Crystal, Theory, Remark, Result
YAg on GaAs(001), r2SCAN with HSE06 band edges, this method failed its lab check, n-type Schottky barrier height 0.44 eV; p-type Schottky barrier height 0.79 eV
P-4m2 AlInAs2(001) [zincblende (100)] on I4/mcm Ba3TiS5(001), r2SCAN+rVV10, -, W_sep 0.86 J/m²; minimum interfacial distance 2.38 Å; dipole-induced potential shift at the interface 1.08 eV
ZrB2(10-11) [P6/mmm]/B6O(10-11) [R-3m], r2SCAN+rVV10, -, minimum interfacial distance 1.87 Å; dipole-induced potential shift at the interface -1.02 eV
CdSiAs2(101) [I-42d]/TaRuSb(110) [F-43m] interface, r2SCAN+rVV10 with HSE06 band edges, -, VBM of CdSiAs2 relative to TaRuSb -0.19 eV; CBM of CdSiAs2 relative to TaRuSb 0.01 eV
Au3Ni on amorphous HfO2, r2SCAN, a learned potential made the glass; this method failed a lab check: effective work function on HfO₂, "Φm,eff 4.678 eV"
CuAl(001) [C2/m]/PrOI(001) [P4/nmm], r2SCAN+rVV10, this method failed a lab check: work of separation, W_sep 0.39 J/m²
HfNI on ZrNBr, r2SCAN+rVV10 with HSE06 band edges, this method failed a lab check: barrier for holes, VBM of ZrNBr relative to HfNI -1.801 eV
ScPd2Ga deposited on F-terminated diamond(110), r2SCAN, -, interfacial energy -3.46 J/m²
Er deposited on GaSb(100), r2SCAN, -, interfacial energy -2.34 J/m²
F-43m NbFeSb(110) on Pbcn MgTe2O5(001), r2SCAN+rVV10, -, W_sep 2.38 J/m²; minimum interfacial distance 1.83 Å; dipole-induced potential shift at the interface 0.53 eV
Amm2 BaTiO3(010) on P31c Si3N4(10-10), r2SCAN+rVV10, -, W_sep 2.75 J/m²; minimum interfacial distance 1.67 Å; dipole-induced potential shift at the interface -3.22 eV
I41/a SrWO4(101) on R3m InSe(0001), r2SCAN+rVV10, -, W_sep 0.30 J/m²; minimum interfacial distance 3.11 Å; dipole-induced potential shift at the interface -0.28 eV
amorphous Ga0.6Sc0.4O1.5 on a GaN substrate, r2SCAN, a learned potential made the glass, mass density of the insulator 4.433 g/cm^3; ion-clamped dielectric constant of the insulator 3.640
Pr2O3(110) [Ia-3]/AlInP2(112) [P-4m2] [zincblende (110)] interface, r2SCAN+rVV10 with HSE06 band edges, 4f levels left out, VBM of Pr2O3 relative to AlInP2 -2.31 eV; CBM of Pr2O3 relative to AlInP2 0.54 eV
largely disordered Al3Ni on amorphous ZrO2 with 2 O/nm² between them, r2SCAN with HSE06 band edges, a learned potential made the glass; doubtful, p-type Schottky barrier height 4.257 eV
NbAl3 on GaN(000-1), r2SCAN, -, interfacial energy -0.48 J/m²
ZrSi2(021) [Cmcm]/InVO4(001) [Cmcm], r2SCAN+rVV10, this method failed a lab check: work of separation, W_sep 1.59 J/m²
YRh2 deposited on InGaP2(001), r2SCAN, -, interfacial energy -0.55 J/m²
MgAs4(100) [P4_12_12]/SiGe(110) [F-43m] interface, r2SCAN+rVV10 with HSE06 band edges, -, VBM of MgAs4 relative to SiGe -0.61 eV; CBM of MgAs4 relative to SiGe -0.21 eV
"Ca5Si3 deposited on Si(100), with interfacial C", r2SCAN with HSE06 band edges, this method failed its lab check, n-type Schottky barrier height 0.91 eV; p-type Schottky barrier height 0.21 eV
Ga(001) [Cmce]/SrO(100) [Fm-3m], r2SCAN+rVV10, this method failed a lab check: work of separation, W_sep 1.00 J/m²
Pa-3 CoS2(100) on Cmc21 Cs2S3(010), r2SCAN+rVV10 with HSE06 band edges, this method failed a lab check: a barrier's change between two metals on one substrate, n-type Schottky barrier height 1.68 eV; p-type Schottky barrier height 0.73 eV
LaCd(110) [Pm-3m]/InGaO3(11-20) [P6_3/mmc], r2SCAN+rVV10, -, minimum interfacial distance 2.21 Å; dipole-induced potential shift at the interface -0.37 eV
NbO(100) [Pm-3m]/Ti3SiC2(10-12) [P6_3/mmc], r2SCAN+rVV10, -, W_sep 3.65 J/m²; minimum interfacial distance 2.04 Å; Φ(NbO) − Φ(Ti3SiC2) -1.20 eV
RuAl(110) on LiF(001) (rock salt structure), r2SCAN+rVV10, -, interlayer distance at the interface 2.73 Å
Au(001) on Ni2Si(101) (Co2Si structure), r2SCAN+rVV10, -, "W_sep 2.91 J/m²; effective work of adhesion min(W_sep, 2γ_metal) 2.79 J/m²; equilibrium contact angle 0 deg; interlayer distance at the interface 1.81 Å"
amorphous Si0.7Nd0.3O1.85 on a GaN substrate, dielectric-dependent PBE0, a learned potential made the glass; 4f levels left out, computed band gap of the dielectric 7.793 eV
Ti4P3 deposited on GaN(000-1), r2SCAN, -, interfacial energy 1.14 J/m²
Pa-3 RuTe2(111) on R-3c Al2O3(0001), r2SCAN+rVV10 with HSE06 band edges, -, VBM of RuTe2 relative to Al2O3 0.67 eV; CBM of RuTe2 relative to Al2O3 -6.82 eV
Re(0001) in contact with SrMoO4(112), r2SCAN+rVV10, this method failed a lab check: a work of adhesion's change between two substrates, "W_sep 1.01 J/m²; effective work of adhesion min(W_sep, 2γ_metal) 1.01 J/m²; equilibrium contact angle 133 deg"
I4/mmm KrF2(112) on Cm AlGa3N4(010) [wurtzite (11-20)], r2SCAN+rVV10, -, W_sep 1.62 J/m²; minimum interfacial distance 1.67 Å; dipole-induced potential shift at the interface 2.62 eV
HfPd on amorphous ZrO2, r2SCAN, a learned potential made the glass; this method failed a lab check: effective work function on HfO₂, "Φm,eff 3.779 eV"